{"formula": "W(110) surface", "sg": "Im-3m", "case": "8.9 Å film", "xc": "r²SCAN", "density of states within about 0.2 eV of the Fermi level [states/eV per atom]": 0.671}
{"formula": "CoAl6", "sg": "C2/m", "case": "(001) surface, 6.3 Å film", "xc": "PBEsol", "density of states within about 0.2 eV of the Fermi level [states/eV per atom]": 0.526}
{"formula": "marcasite CrSb2(010) surface", "case": "13.8 Å film", "xc": "PBE", "remark": "not the ground state", "density of states within about 0.2 eV of the Fermi level [states/eV per atom]": 0.590, "spin polarisation near the Fermi level [%]": 34.30, "largest spin moment on one atom [μB]": 3.283}
{"formula": "IrPtSi2", "sg": "Pmc21", "xc": "LDA", "density of states within about 0.2 eV of the Fermi level [states/eV per atom]": 0.149}
{"formula": "Ti2MoAl", "sg": "Fm-3m", "xc": "PBE", "density of states within about 0.2 eV of the Fermi level [states/eV per atom]": 0.705, "mean Fermi velocity [10⁵ m/s]": 3.163}
{"formula": "Pd", "sg": "Fm-3m", "case": "(111) surface, 6.7 Å film", "xc": "r²SCAN", "density of states within about 0.2 eV of the Fermi level [states/eV per atom]": 2.178}
{"formula": "NiZnAl4(100) surface", "sg": "I422", "case": "9.1 Å film", "xc": "PBEsol", "density of states within about 0.2 eV of the Fermi level [states/eV per atom]": 0.419}
{"formula": "FeCoB2(010) surface", "sg": "Pmc21", "case": "11.8 Å film", "xc": "PBE", "density of states within about 0.2 eV of the Fermi level [states/eV per atom]": 0.710, "spin polarisation near the Fermi level [%]": -46.22, "largest spin moment on one atom [μB]": 2.262}
{"formula": "TaWSi4", "case": "film with its surfaces parallel to the (010) planes, about 8 Å thick ({001} on the underlying tetragonal axes), with Ge for the outermost Si", "xc": "LDA", "remark": "doubtful", "density of states within about 0.2 eV of the Fermi level [states/eV per atom]": 0.424}
{"formula": "Ag(001) surface", "sg": "Fm-3m", "case": "4.1 Å film", "xc": "PBEsol", "density of states within about 0.2 eV of the Fermi level [states/eV per atom]": 0.323}
{"formula": "face-centered cubic Hf(110) surface", "case": "4.7 Å film", "xc": "optB86b-vdW", "density of states within about 0.2 eV of the Fermi level [states/eV per atom]": 1.424}
{"formula": "HfZr2CN2(110) surface", "sg": "I4mm", "case": "9.2 Å film", "xc": "LDA", "density of states within about 0.2 eV of the Fermi level [states/eV per atom]": 0.198}
{"formula": "L12 PdCu3", "sg": "Pm-3m", "case": "(111) surface, 8.6 Å film", "xc": "WC", "density of states within about 0.2 eV of the Fermi level [states/eV per atom]": 0.324}
{"formula": "ZrAs2", "sg": "Pnma", "case": "(001) surface, 13.5 Å film", "xc": "PBE", "remark": "doubtful", "density of states within about 0.2 eV of the Fermi level [states/eV per atom]": 0.102}
{"formula": "Ge2WCrTe6", "sg": "R3", "case": "nanosheet, 2 layers", "xc": "LDA", "density of states within about 0.2 eV of the Fermi level [states/eV per atom]": 0.751, "spin polarisation near the Fermi level [%]": -0.59, "largest spin moment on one atom [μB]": 2.920}
{"formula": "CaMnFeP2(100) surface", "sg": "I-4m2", "case": "5.7 Å film", "xc": "PBE", "remark": "doubtful", "density of states within about 0.2 eV of the Fermi level [states/eV per atom]": 1.292}
{"formula": "CoNiAl2(110) surface", "sg": "Pmm2", "case": "4.3 Å film", "xc": "PBE", "density of states within about 0.2 eV of the Fermi level [states/eV per atom]": 0.926}
{"formula": "ZrTiSi2", "sg": "Pmn21", "case": "(100) surface, 7.4 Å film", "xc": "PBE", "density of states within about 0.2 eV of the Fermi level [states/eV per atom]": 0.594}
{"formula": "ordered W0.5Mo0.5Si2(010) surface", "sg": "Cmmm", "case": "7.8 Å film", "xc": "PBEsol", "density of states within about 0.2 eV of the Fermi level [states/eV per atom]": 0.505}
{"formula": "Pb", "case": "film with its surfaces parallel to the (0001) planes, about 12 Å thick, with Li for the outermost Pb", "xc": "revPBE", "remark": "doubtful", "density of states within about 0.2 eV of the Fermi level [states/eV per atom]": 0.692}
{"formula": "hcp Al", "sg": "P63/mmc", "case": "(0001) surface, 4.7 Å film", "xc": "PBEsol", "remark": "doubtful", "density of states within about 0.2 eV of the Fermi level [states/eV per atom]": 0.606}
{"formula": "MoSiC2", "sg": "P63mc", "case": "(11-20) surface, 4.7 Å film", "xc": "PBE", "density of states within about 0.2 eV of the Fermi level [states/eV per atom]": 0.395}
{"formula": "CuZnS2", "sg": "P3m1", "xc": "PBE+D4", "density of states within about 0.2 eV of the Fermi level [states/eV per atom]": 0.469, "mean Fermi velocity [10⁵ m/s]": 3.936}
{"formula": "Rh", "sg": "Fm-3m", "xc": "PBE", "density of states within about 0.2 eV of the Fermi level [states/eV per atom]": 1.270, "mean Fermi velocity [10⁵ m/s]": 6.212}